Relaxed structures from a DFT study of these cases:
- a C vacancy with added 3 H near the interface of nitrided SiO2 on the polar faces of 4H-SiC
- a C vacancy near the interface of nitrided SiO2 on the polar faces of 4H-SiC

They can include metastable forms and reference structures, such as a clean host or a free molecule. Learned potentials proposed many of the starting structures, and made any amorphous part.

A periodic cell (C82H6N13O62Si122, charge +3), relaxed in HSE06:
285
Lattice="11.0972 0 0 -0.4268 11.089 0 -0.4669 -0.38 26.8402" pbc="T T T"
C 8.001 0.712 0.552
C 2.041 2.071 0.727
C 3.298 7.301 0.693
C 0.216 7.956 0.683
C 10.142 2.949 0.812
C 6.352 6.527 0.753
N 5.02 1.39 0.943
C 1.228 5.07 0.882
N 8.388 8.798 0.902
N 5.419 9.579 0.884
N 10.556 10.981 0.916
N 7.109 3.622 0.99
N 4.207 4.297 0.996
N 9.262 5.835 1.032
N 2.464 10.261 0.962
Si 7.119 10.021 1.246
Si 9.741 1.146 1.304
Si 6.697 1.916 1.345
Si 5.04 7.864 1.272
Si 2.003 8.56 1.324
Si 10.059 9.298 1.29
Si 1.589 0.336 1.354
Si 3.77 2.601 1.358
Si 0.777 3.341 1.425
Si 8.79 4.147 1.431
Si 5.856 4.791 1.436
Si 2.959 5.529 1.426
Si 8.06 7.088 1.401
Si 4.153 10.771 1.358
Si -0.147 6.261 1.468
C 9.697 1.144 3.221
C 6.726 1.873 3.245
C 5.007 7.784 3.2
C 2.005 8.509 3.235
C 10.139 9.249 3.216
C 7.147 10.038 3.186
C 1.59 0.39 3.258
C 3.726 2.606 3.268
C 0.758 3.346 3.305
C 8.844 4.101 3.31
C 5.868 4.841 3.313
C 2.895 5.578 3.306
C -0.107 6.301 3.331
C 7.991 7.069 3.287
C 4.158 10.746 3.257
Si 6.302 0.155 3.85
Si 6.711 8.31 3.846
Si 3.725 9.015 3.84
Si 8.854 10.497 3.831
Si 3.3 0.884 3.869
Si 0.311 1.616 3.868
Si 8.423 2.365 3.877
Si 5.44 3.102 3.886
Si 2.466 3.844 3.901
Si 10.558 4.575 3.911
Si 7.569 5.342 3.913
Si 4.597 6.076 3.895
Si 1.603 6.8 3.897
Si 9.7 7.551 3.897
Si 0.733 9.749 3.855
C 6.314 0.156 5.754
C 3.307 0.889 5.781
C 0.313 1.621 5.782
C 8.432 2.365 5.784
C 5.445 3.106 5.793
C 2.457 3.852 5.804
C 10.557 4.587 5.806
C 7.566 5.337 5.806
C 4.591 6.076 5.796
C 1.6 6.805 5.807
C 9.698 7.551 5.799
C 6.706 8.294 5.77
C 3.728 9.018 5.764
C 0.739 9.748 5.775
C 8.856 10.49 5.752
Si 1.594 0.382 6.343
Si 4.189 10.75 6.326
Si 9.7 1.117 6.374
Si 6.729 1.875 6.386
Si 3.741 2.619 6.378
Si 0.74 3.356 6.367
Si 8.841 4.099 6.386
Si 5.862 4.838 6.405
Si 2.891 5.581 6.401
Si -0.12 6.322 6.394
Si 7.987 7.061 6.402
Si 5.009 7.794 6.395
Si 2.025 8.528 6.378
Si 10.127 9.269 6.396
Si 7.151 10.008 6.376
C 4.218 10.761 8.225
C 1.604 0.387 8.29
C 9.708 1.107 8.271
C 6.728 1.881 8.292
C 3.728 2.624 8.302
C 0.719 3.369 8.29
C 8.832 4.104 8.272
C 5.849 4.832 8.311
C 2.885 5.585 8.304
C -0.123 6.331 8.289
C 7.987 7.054 8.312
C 4.999 7.788 8.309
C 2.022 8.538 8.333
C 10.134 9.274 8.315
C 7.153 10.004 8.288
Si 2.006 2.139 8.744
Si 2.535 10.267 8.719
Si 10.072 2.844 8.842
Si -0.112 -0.102 8.938
Si 7.998 0.636 8.913
Si 5.031 1.394 8.89
Si 7.138 3.611 8.918
Si 4.151 4.353 8.946
Si 1.169 5.126 8.874
Si 9.271 5.817 8.919
Si 6.278 6.554 8.935
Si 3.299 7.301 8.946
Si 0.296 8.039 8.938
Si 8.421 8.775 8.927
Si 5.458 9.5 8.895
H 2.627 1.157 10.184
H 2.992 10.396 10.303
C 10.076 2.817 10.697
C 1.168 5.079 10.745
C 7.977 0.631 10.82
C 5.01 1.391 10.809
C 2.129 1.892 10.845
C 7.136 3.604 10.819
C 9.26 5.794 10.829
C 6.256 6.546 10.84
C 8.403 8.766 10.83
C 5.426 9.474 10.814
C -0.151 -0.113 10.864
C 4.137 4.332 10.867
C 3.252 7.322 10.873
C 0.247 8.005 10.859
Si 0.691 3.322 11.114
Si 9.668 1.145 11.449
Si 6.728 1.892 11.438
Si 8.855 4.062 11.434
Si 7.974 7.038 11.443
Si 3.76 2.614 11.537
Si 5.868 4.824 11.492
Si 2.831 5.525 11.518
Si -0.151 6.233 11.502
Si 4.984 7.751 11.513
Si 10.075 9.257 11.507
Si 7.138 9.997 11.453
Si 4.34 10.783 11.457
Si 1.861 8.283 11.638
H 1.762 10.123 11.558
Si 1.365 0.384 11.778
C 0.764 3.25 12.839
C 9.707 1.157 13.341
C 6.669 1.876 13.299
C 8.898 4.027 13.341
C 7.985 7.045 13.302
C 7.087 9.997 13.331
C 4.07 10.689 13.292
C 3.691 2.6 13.408
C 5.902 4.818 13.398
C 2.811 5.483 13.438
C -0.136 6.222 13.439
C 4.953 7.709 13.421
C 1.928 8.441 13.439
C 10.092 9.291 13.407
C 1.533 0.401 13.644
Si 6.249 0.16 13.944
Si 8.388 2.343 13.937
Si 2.206 3.717 13.891
Si -0.382 4.359 13.863
Si 7.663 5.316 13.934
Si 3.661 8.946 13.947
Si 3.315 0.885 14.041
Si 0.309 1.84 13.961
Si 5.43 3.122 14.031
Si 9.655 7.554 13.987
Si 6.69 8.249 13.983
Si 8.777 10.538 13.965
Si 4.549 5.937 14.078
Si 1.544 6.672 14.155
Si 0.67 9.697 14.168
C 0.71 3.319 15.165
O 7.969 5.42 15.532
H 6.701 8.26 15.459
O 3.648 0.941 15.634
O 8.371 2.167 15.563
O 3.447 8.946 15.554
O 8.526 10.722 15.582
N 6.277 0.396 15.667
O 4.537 5.645 15.698
N 9.497 7.742 15.684
N 5.382 3.091 15.769
N 1.627 6.754 15.897
N 0.715 9.378 15.869
Si 7.899 0.735 16.211
Si 5.055 1.457 16.32
H 0.671 3.324 16.251
Si 2.122 8.401 16.342
Si 8.987 6.28 16.458
O 10.364 5.408 16.694
Si 5.011 4.484 16.773
Si 10.448 8.733 16.753
Si 0.601 6.211 17.231
O 6.122 5.179 17.715
O 0.016 7.639 17.746
O 7.86 0.852 17.773
O 3.913 3.904 17.838
O 8.215 6.746 17.755
O 2.6 8.379 17.845
O 4.901 1.504 17.918
O 9.743 9.661 17.851
O 1.157 5.615 18.636
Si 6.874 6.343 18.559
O 5.964 7.669 18.708
O 0.281 0.618 18.807
Si 3.981 2.566 18.779
O 2.506 1.951 18.932
Si 10.003 10.46 19.241
Si 7.598 0.372 19.299
O 6.013 10.325 19.329
Si 2.467 8.827 19.39
O 2.063 10.388 19.358
Si 1.716 0.709 19.562
O 8.991 -0.244 19.773
Si 5.533 8.825 19.768
O 7.447 5.797 19.948
O 3.944 8.751 20.009
O 7.397 1.726 20.138
O 10.147 6.183 20.129
Si 0.683 6.343 20.064
O 1.421 7.807 20.094
O 4.599 2.779 20.234
O -0.386 9.812 20.576
Si 8.81 5.494 20.774
O 8.921 3.87 20.862
O 1.422 0.853 21.154
O 6.225 8.448 21.163
Si 7.903 2.7 21.346
O 1.202 5.633 21.418
Si 5.118 2.612 21.758
Si 0.209 10.683 21.84
O 6.533 3.386 21.889
O 5.434 1.077 22.18
O 8.582 6.111 22.235
O 7.624 10.408 22.158
O 8.623 1.829 22.505
Si 6.624 9.203 22.519
O 10.532 0.078 22.774
O 3.981 3.129 22.761
O 1.26 9.923 22.809
Si 8.973 0.329 23.001
Si 1.305 5.771 23.021
O 5.343 9.818 23.274
Si 7.74 6.602 23.502
O 2.362 6.909 23.457
O 7.358 8.154 23.454
Si 5.289 0.236 23.553
O 1.835 4.367 23.581
O 6.406 5.706 23.684
O -0.083 6.13 23.754
O 3.732 0.207 23.896
Si 3.196 3.666 24.052
Si 2.037 10.356 24.169
O 8.626 0.017 24.57
O 4.594 7.32 24.722
O 6.143 0.874 24.799
O 4.209 4.682 24.797
Si 5.302 5.864 24.836
O 8.644 6.531 24.822
Si 2.997 7.524 24.796
O 2.553 9.049 24.943
O 1.519 0.135 25.148
O 2.671 2.537 25.091
Si 10.133 6.057 25.102
O -0.036 2.172 25.228
O 8.286 2.373 25.367
Si 7.611 0.875 25.503
O 9.998 4.481 25.498
Si 1.441 1.66 25.678
Si 9.749 2.921 25.823
O 2.538 6.713 26.141
O -0.288 7.146 26.142
O 6.128 5.865 26.225
H 0.797 4.695 26.632

A periodic cell (C82H6N13O62Si122, charge +2, net moment 1 μB), relaxed in HSE06:
285
Lattice="11.0972 0 0 -0.4268 11.089 0 -0.4669 -0.38 26.8402" pbc="T T T"
C 7.992 0.71 0.55
C 2.032 2.07 0.724
C 3.291 7.301 0.693
C 0.208 7.956 0.683
C 10.133 2.949 0.809
C 6.343 6.528 0.755
N 5.011 1.389 0.939
C 1.218 5.07 0.877
N 8.378 8.796 0.9
N 5.41 9.578 0.881
N 10.547 10.98 0.912
N 7.099 3.621 0.985
N 4.198 4.296 0.99
N 9.252 5.835 1.027
N 2.454 10.26 0.957
Si 9.732 1.144 1.306
Si 6.688 1.915 1.347
Si 5.031 7.864 1.28
Si 1.995 8.56 1.328
Si 10.05 9.297 1.293
Si 7.109 10.018 1.251
Si 1.58 0.335 1.356
Si 3.763 2.601 1.361
Si 0.768 3.342 1.424
Si 8.779 4.146 1.433
Si 5.846 4.79 1.438
Si 2.951 5.528 1.426
Si 8.05 7.088 1.406
Si 4.144 10.769 1.361
Si -0.157 6.261 1.468
C 9.686 1.143 3.217
C 6.716 1.872 3.243
C 4.997 7.783 3.201
C 1.995 8.507 3.232
C 10.129 9.248 3.213
C 7.136 10.037 3.185
C 1.581 0.39 3.253
C 3.717 2.605 3.264
C 0.749 3.347 3.299
C 8.833 4.099 3.307
C 5.859 4.84 3.311
C 2.886 5.576 3.301
C -0.118 6.3 3.325
C 7.981 7.069 3.287
C 4.149 10.745 3.253
Si 3.714 9.014 3.847
Si 8.843 10.495 3.836
Si 6.291 0.154 3.856
Si 3.291 0.884 3.872
Si 0.299 1.617 3.867
Si 8.412 2.364 3.881
Si 5.431 3.101 3.89
Si 2.458 3.843 3.902
Si 10.547 4.574 3.911
Si 7.559 5.341 3.917
Si 4.587 6.076 3.9
Si 1.593 6.796 3.896
Si 9.691 7.551 3.9
Si 6.701 8.31 3.853
Si 0.723 9.748 3.858
C 6.302 0.155 5.753
C 3.296 0.889 5.775
C 0.298 1.623 5.768
C 8.421 2.362 5.783
C 5.437 3.105 5.792
C 2.449 3.849 5.798
C 10.546 4.586 5.799
C 7.557 5.337 5.806
C 4.582 6.076 5.797
C 1.588 6.798 5.794
C 9.688 7.55 5.797
C 6.696 8.294 5.772
C 3.716 9.016 5.762
C 0.728 9.746 5.767
C 8.843 10.488 5.753
Si 1.58 0.386 6.341
Si 4.175 10.75 6.341
Si 9.692 1.115 6.377
Si 6.718 1.871 6.394
Si 3.732 2.616 6.382
Si 0.729 3.354 6.364
Si 8.831 4.096 6.39
Si 5.853 4.838 6.412
Si 2.88 5.58 6.403
Si -0.129 6.318 6.394
Si 7.978 7.062 6.408
Si 4.996 7.797 6.404
Si 2.01 8.519 6.381
Si 10.119 9.269 6.4
Si 7.136 10.009 6.388
C 4.196 10.76 8.223
C 1.585 0.396 8.253
C 9.701 1.103 8.273
C 6.718 1.878 8.296
C 3.723 2.624 8.298
C 0.71 3.369 8.277
C 8.824 4.1 8.271
C 5.843 4.833 8.313
C 2.876 5.582 8.299
C -0.135 6.323 8.282
C 7.978 7.055 8.313
C 4.987 7.794 8.313
C 2.001 8.521 8.299
C 10.124 9.272 8.315
C 7.133 10.004 8.297
Si 1.997 2.136 8.736
Si 2.495 10.255 8.738
Si 10.069 2.84 8.842
Si -0.104 -0.103 8.935
Si 7.992 0.634 8.922
Si 5.019 1.385 8.906
Si 7.131 3.607 8.924
Si 4.144 4.351 8.948
Si 1.161 5.123 8.871
Si 9.262 5.813 8.921
Si 6.267 6.56 8.94
Si 3.282 7.304 8.947
Si 0.287 8.03 8.939
Si 8.41 8.78 8.934
Si 5.425 9.513 8.92
H 2.653 1.179 10.169
H 2.826 10.415 10.241
C 10.087 2.813 10.695
C 1.167 5.076 10.739
C 7.998 0.63 10.827
C 5.034 1.414 10.822
C 2.14 1.917 10.821
C 7.143 3.607 10.823
C 9.252 5.786 10.827
C 6.25 6.56 10.842
C 8.393 8.778 10.835
C 5.376 9.509 10.839
C -0.082 -0.122 10.866
C 4.139 4.342 10.867
C 3.239 7.32 10.872
C 0.222 7.969 10.858
Si 0.707 3.316 11.105
Si 9.706 1.131 11.446
Si 6.738 1.89 11.446
Si 8.86 4.057 11.43
Si 7.974 7.043 11.439
Si 3.776 2.621 11.532
Si 5.871 4.832 11.487
Si 2.831 5.538 11.508
Si -0.156 6.227 11.493
Si 4.965 7.771 11.508
Si 10.086 9.252 11.499
H 1.784 9.955 11.508
Si 7.109 10.005 11.461
Si 4.239 10.829 11.527
Si 1.846 8.329 11.617
Si 1.48 0.372 11.762
C 0.781 3.247 12.831
C 9.73 1.15 13.338
C 6.69 1.873 13.314
C 8.912 4.025 13.338
C 7.995 7.042 13.3
C 7.103 9.997 13.343
C 3.707 2.595 13.411
C 5.911 4.819 13.395
C 2.82 5.48 13.434
C -0.128 6.214 13.437
C 4.959 7.71 13.422
C 1.941 8.425 13.448
C 10.108 9.286 13.406
C 4.13 10.697 13.391
C 1.572 0.385 13.638
Si 0.337 1.826 13.941
Si 8.411 2.341 13.934
Si 2.223 3.713 13.884
Si -0.366 4.351 13.855
Si 7.673 5.313 13.926
Si 6.27 0.154 13.978
Si 5.447 3.121 14.027
Si 9.668 7.549 13.979
Si 6.697 8.248 13.979
Si 3.674 8.95 13.963
Si 8.796 10.533 13.962
Si 3.348 0.878 14.071
Si 4.556 5.941 14.069
Si 1.555 6.673 14.146
Si 0.692 9.685 14.16
C 0.728 3.306 15.155
O 7.974 5.414 15.529
H 6.709 8.248 15.457
O 8.415 2.177 15.565
O 3.461 8.92 15.575
O 8.556 10.728 15.585
N 6.32 0.415 15.704
O 3.666 0.971 15.673
O 4.544 5.652 15.695
N 9.508 7.733 15.682
N 5.405 3.103 15.772
N 1.627 6.741 15.9
N 0.723 9.372 15.872
Si 7.942 0.751 16.218
H 0.688 3.307 16.24
Si 5.088 1.472 16.334
Si 2.125 8.386 16.339
Si 8.997 6.272 16.449
O 10.367 5.396 16.702
Si 10.457 8.725 16.748
Si 5.017 4.492 16.762
Si 0.604 6.205 17.227
O 6.122 5.183 17.719
O 7.928 0.87 17.786
O 3.919 3.913 17.835
O 8.23 6.736 17.753
O 0.016 7.63 17.751
O 4.941 1.528 17.938
O 2.593 8.371 17.85
O 9.748 9.65 17.854
Si 6.885 6.344 18.549
O 1.158 5.613 18.64
O 5.985 7.679 18.697
O 0.302 0.608 18.8
Si 3.999 2.58 18.778
O 2.529 1.948 18.941
Si 10.018 10.454 19.235
Si 7.629 0.381 19.296
O 6.042 10.334 19.319
Si 2.48 8.824 19.389
O 2.084 10.387 19.376
Si 1.733 0.707 19.561
O 9.016 -0.239 19.792
Si 5.553 8.834 19.753
O 7.449 5.802 19.946
O 3.965 8.755 19.997
O 7.412 1.728 20.147
O 10.15 6.195 20.136
Si 0.687 6.348 20.061
O 1.439 7.805 20.106
O 4.606 2.809 20.239
O -0.37 9.804 20.571
Si 8.812 5.504 20.772
O 8.927 3.88 20.87
O 1.42 0.857 21.152
O 6.241 8.454 21.151
Si 7.915 2.704 21.352
O 1.198 5.632 21.418
Si 5.124 2.62 21.759
Si 0.214 10.68 21.834
O 6.545 3.384 21.901
O 5.43 1.08 22.171
O 8.576 6.122 22.233
O 7.615 10.421 22.165
O 8.642 1.835 22.509
Si 6.621 9.208 22.512
O 10.533 0.063 22.771
O 3.989 3.132 22.768
O 1.267 9.925 22.805
Si 8.978 0.331 23.005
Si 1.3 5.772 23.019
O 5.329 9.816 23.255
Si 5.287 0.237 23.543
Si 7.735 6.609 23.5
O 2.351 6.915 23.457
O 7.35 8.161 23.454
O 1.837 4.37 23.576
O 6.401 5.712 23.683
O -0.089 6.124 23.754
O 3.732 0.214 23.893
Si 3.195 3.668 24.054
Si 2.038 10.362 24.166
O 8.633 0.018 24.573
O 4.588 7.324 24.708
O 6.148 0.866 24.786
O 4.206 4.687 24.798
Si 5.298 5.871 24.836
O 8.64 6.538 24.818
Si 2.992 7.528 24.794
O 2.554 9.055 24.939
O 1.514 0.141 25.138
O 2.665 2.54 25.088
Si 10.127 6.057 25.103
O -0.042 2.176 25.225
O 8.279 2.371 25.363
Si 7.61 0.871 25.506
O 9.984 4.481 25.492
Si 1.434 1.663 25.68
Si 9.741 2.92 25.825
O 2.537 6.717 26.137
O -0.293 7.147 26.139
O 6.121 5.877 26.223
H 0.79 4.697 26.627

A periodic cell (C82H6N13O62Si122, charge +1), relaxed in HSE06:
285
Lattice="11.0972 0 0 -0.4268 11.089 0 -0.4669 -0.38 26.8402" pbc="T T T"
C 7.992 0.702 0.552
C 2.033 2.062 0.724
C 3.29 7.291 0.696
C 0.207 7.945 0.686
C 10.133 2.94 0.812
C 6.341 6.518 0.757
N 5.011 1.379 0.938
C 1.218 5.06 0.876
N 8.377 8.785 0.9
N 5.41 9.567 0.881
N 10.546 10.97 0.911
N 7.099 3.611 0.986
N 4.199 4.285 0.987
N 9.25 5.824 1.024
N 2.454 10.25 0.955
Si 9.732 1.134 1.314
Si 5.03 7.854 1.288
Si 1.994 8.55 1.333
Si 10.048 9.287 1.3
Si 7.109 10.007 1.258
Si 1.58 0.324 1.362
Si 6.687 1.905 1.354
Si 3.764 2.591 1.368
Si 0.769 3.332 1.432
Si 8.778 4.137 1.441
Si 5.846 4.78 1.444
Si 2.951 5.516 1.43
Si 8.049 7.077 1.411
Si 4.144 10.759 1.366
Si -0.159 6.249 1.472
C 9.687 1.133 3.219
C 6.716 1.861 3.244
C 4.997 7.773 3.203
C 1.993 8.495 3.231
C 10.127 9.237 3.214
C 7.136 10.027 3.186
C 1.581 0.379 3.252
C 3.718 2.594 3.264
C 0.75 3.335 3.3
C 8.834 4.088 3.309
C 5.859 4.83 3.312
C 2.887 5.563 3.299
C -0.12 6.286 3.324
C 7.981 7.058 3.288
C 4.148 10.735 3.253
Si 8.842 10.486 3.844
Si 6.29 0.144 3.862
Si 3.291 0.873 3.879
Si 0.302 1.606 3.879
Si 8.413 2.353 3.889
Si 5.431 3.091 3.897
Si 2.458 3.829 3.912
Si 10.55 4.559 3.922
Si 7.56 5.33 3.925
Si 4.586 6.064 3.906
Si 1.592 6.78 3.896
Si 9.691 7.538 3.906
Si 6.701 8.299 3.86
Si 3.713 9.004 3.851
Si 0.723 9.738 3.863
C 6.3 0.145 5.755
C 3.296 0.878 5.773
C 0.302 1.609 5.773
C 8.421 2.351 5.785
C 5.437 3.095 5.792
C 2.452 3.833 5.801
C 10.552 4.565 5.804
C 7.56 5.325 5.809
C 4.581 6.066 5.799
C 1.585 6.776 5.782
C 9.689 7.537 5.797
C 6.695 8.285 5.774
C 3.713 9.004 5.759
C 0.727 9.735 5.762
C 8.842 10.478 5.756
Si 4.171 10.741 6.346
Si 1.583 0.374 6.361
Si 9.696 1.107 6.387
Si 6.718 1.863 6.401
Si 3.732 2.601 6.402
Si 0.74 3.334 6.402
Si 8.837 4.083 6.4
Si 5.854 4.826 6.417
Si 2.877 5.563 6.408
Si -0.129 6.299 6.399
Si 7.978 7.051 6.415
Si 4.993 7.788 6.41
Si 2.002 8.494 6.371
Si 10.12 9.257 6.404
Si 7.134 10.001 6.395
C 4.188 10.752 8.222
C 1.594 0.365 8.254
C 9.705 1.098 8.276
C 6.721 1.869 8.298
C 3.737 2.607 8.293
C 0.742 3.329 8.293
C 8.83 4.088 8.277
C 5.846 4.828 8.313
C 2.874 5.566 8.297
C -0.137 6.301 8.282
C 7.976 7.049 8.315
C 4.982 7.789 8.315
C 1.991 8.484 8.261
C 10.121 9.26 8.312
C 7.129 10 8.301
Si 2.483 10.215 8.717
Si -0.095 -0.111 8.929
Si 7.997 0.633 8.925
Si 5.015 1.377 8.909
Si 2.042 2.071 8.881
Si 10.095 2.836 8.859
Si 7.134 3.601 8.927
Si 4.142 4.336 8.943
Si 1.159 5.091 8.883
Si 9.261 5.803 8.925
Si 6.263 6.557 8.941
Si 3.271 7.289 8.942
Si 0.284 8.01 8.935
Si 8.408 8.776 8.934
Si 5.414 9.514 8.922
H 2.708 10.095 10.159
C 10.082 2.832 10.713
C 7.998 0.641 10.83
C 5.037 1.431 10.818
C 2.05 2.056 10.753
C 7.137 3.621 10.826
C 1.15 5.101 10.752
C 9.239 5.79 10.831
C 6.244 6.573 10.841
C 8.387 8.791 10.834
C 5.349 9.528 10.845
C -0.067 -0.109 10.85
C 4.134 4.353 10.858
C 3.23 7.317 10.867
C 0.202 7.956 10.855
Si 0.722 3.333 11.147
Si 9.716 1.147 11.443
Si 6.734 1.91 11.443
Si 8.855 4.063 11.437
Si 7.969 7.052 11.437
H 1.678 9.831 11.442
H 3.147 0.026 11.49
Si 3.71 2.625 11.467
Si 5.856 4.841 11.48
Si 2.821 5.545 11.5
Si -0.168 6.233 11.494
Si 4.948 7.778 11.503
Si 10.096 9.269 11.486
Si 7.106 10.019 11.461
Si 1.528 0.493 11.65
Si 1.833 8.335 11.609
Si 4.269 10.877 11.565
C 0.728 3.31 12.874
C 9.727 1.166 13.339
C 6.685 1.885 13.315
C 7.989 7.058 13.3
C 7.104 10.011 13.346
C 3.687 2.606 13.376
C 8.896 4.045 13.354
C 5.899 4.833 13.39
C 2.813 5.492 13.436
C 4.955 7.722 13.418
C 10.107 9.304 13.394
C 4.154 10.712 13.416
C -0.142 6.235 13.452
C 1.943 8.428 13.451
C 1.581 0.414 13.57
Si 0.338 1.848 13.936
Si 8.406 2.357 13.933
Si 2.204 3.727 13.889
Si -0.385 4.375 13.901
Si 7.658 5.33 13.925
Si 6.277 0.167 13.991
Si 5.424 3.132 14.001
Si 9.665 7.571 13.971
Si 6.691 8.261 13.972
Si 3.674 8.963 13.959
Si 8.8 10.55 13.955
Si 3.342 0.898 14.053
Si 4.544 5.955 14.061
Si 1.548 6.689 14.142
Si 0.699 9.716 14.118
C 0.725 3.31 15.193
O 7.955 5.448 15.533
H 6.699 8.261 15.451
O 8.409 2.194 15.569
O 3.465 8.932 15.575
O 8.554 10.742 15.583
N 6.321 0.431 15.716
O 3.655 0.989 15.663
O 4.542 5.675 15.695
N 9.498 7.766 15.678
N 5.383 3.118 15.755
N 0.722 9.404 15.848
N 1.619 6.762 15.901
Si 7.944 0.767 16.215
Si 5.077 1.488 16.32
H 0.709 3.286 16.28
Si 2.116 8.41 16.32
Si 8.981 6.309 16.442
Si 5.009 4.505 16.746
O 10.347 5.429 16.71
Si -0.637 8.758 16.727
Si 0.591 6.235 17.217
O 6.118 5.187 17.715
O 0.01 7.664 17.743
O 7.939 0.881 17.788
O 3.916 3.932 17.836
O 8.214 6.768 17.752
O 2.578 8.402 17.839
O 9.761 9.686 17.844
O 4.931 1.542 17.928
Si 6.873 6.353 18.539
O 1.143 5.639 18.634
O 5.961 7.679 18.701
O 0.286 0.646 18.82
Si 3.996 2.596 18.769
O 2.523 1.972 18.948
Si 10.014 10.474 19.231
Si 7.626 0.384 19.288
O 6.034 10.34 19.311
Si 2.465 8.846 19.375
O 2.069 10.41 19.374
Si 1.725 0.733 19.566
Si 5.538 8.844 19.746
O 9.005 -0.246 19.794
O 7.441 5.808 19.938
O 3.949 8.778 19.991
O 7.407 1.727 20.146
O 10.139 6.209 20.136
Si 0.677 6.368 20.052
O 1.429 7.826 20.102
O 4.606 2.812 20.235
O -0.372 9.823 20.569
Si 8.802 5.51 20.763
O 8.92 3.883 20.861
O 6.225 8.466 21.147
O 1.422 0.874 21.161
Si 7.912 2.706 21.346
O 1.189 5.651 21.411
Si 5.121 2.621 21.753
Si 0.213 10.693 21.833
O 6.542 3.386 21.898
O 5.431 1.082 22.17
O 8.566 6.116 22.229
O 7.616 10.419 22.167
O 8.638 1.837 22.505
Si 6.617 9.209 22.509
O 10.531 0.072 22.772
O 3.986 3.129 22.763
O 1.265 9.931 22.801
Si 8.975 0.334 23.006
Si 1.292 5.776 23.013
O 5.329 9.82 23.259
O 7.342 8.155 23.444
Si 5.288 0.241 23.545
Si 7.729 6.604 23.498
O 2.341 6.917 23.458
O 1.834 4.37 23.557
O 6.397 5.705 23.683
O -0.096 6.119 23.752
O 3.731 0.217 23.89
Si 3.188 3.667 24.047
Si 2.037 10.364 24.164
O 8.628 0.017 24.572
O 4.584 7.321 24.695
O 6.148 0.869 24.787
O 4.197 4.687 24.79
Si 5.292 5.868 24.836
O 8.637 6.535 24.813
Si 2.989 7.527 24.794
O 2.556 9.056 24.931
O 1.512 0.141 25.133
O 2.654 2.541 25.079
Si 10.123 6.051 25.106
O -0.045 2.172 25.226
O 8.279 2.366 25.364
Si 7.609 0.867 25.514
O 9.979 4.474 25.487
Si 1.431 1.66 25.685
Si 9.739 2.914 25.833
O 2.539 6.717 26.136
O -0.296 7.14 26.138
O 6.112 5.875 26.221
H 0.789 4.685 26.627
